Ag2AuPd2 (Aea2, no. 41) by GGA-PBEsol -> formation energy 0.13 eV per atom
In2Si2O7 (C2/m), at 6 GPa by rSCAN (remark: doubtful) -> hole mass (harmonic mean over directions) 2.194 m_e
RhCo (R-3m) by GGA-PBEsol -> density of states within about 0.2 eV of the Fermi level 1.420 states/eV per atom, mean Fermi velocity 3.491 10⁵ m/s, spin polarisation near the Fermi level -36.43 %, largest spin moment on one atom 1.980 μB
gallium selenide (GaSe), two-dimensional structure, uniaxial strain of +0.5% parallel to the shortest primitive vector by LDA -> electron effective mass 0.14 electron masses
LaO9Ta3 (C2/m, no. 12), +2% uniaxial deformation along [010], cell otherwise fixed by rev-vdW-DF2 (remark: doubtful) -> electron effective mass 0.48 electron masses
NaMoO2 (R-3m) by GGA-PBE -> volume 10.5 Å³ per atom
YW6P4Cl4 (P-1), -2.4% uniaxial strain along [010], other dimensions held by GGA-PBE -> density of states within about 0.4 eV of the Fermi level 0.256 states/eV per atom, energy relative to the unstrained cell 6.413 meV/atom, uniaxial stress, positive in tension -4.615 GPa
schafarzikite-type CoO4Sb2 by PBE+U -> magnetic moment 0.00 μB per atom
ordered Mg0.5Cd0.5GeO3 (R3, no. 146) by LDA -> hole mass (harmonic mean over directions) 2.071 m_e
C3N3NbTi5 (Cm, no. 8), -0.8% [100] uniaxial strain by r²SCAN -> density of states within about 0.4 eV of the Fermi level 0.319 states/eV per atom, energy relative to the unstrained cell 1.025 meV/atom, uniaxial stress, positive in tension -3.806 GPa
CoFeSn2 (P21, no. 4) by GGA-PBEsol -> volume 15.3 Å³ per atom
ordered Ta0.25Nb0.75C (Cmmm, no. 65), +1% isotropic strain within the (001) plane by MACE-MPA-0 (machine-learned potential) -> volume 11.5 Å³ per atom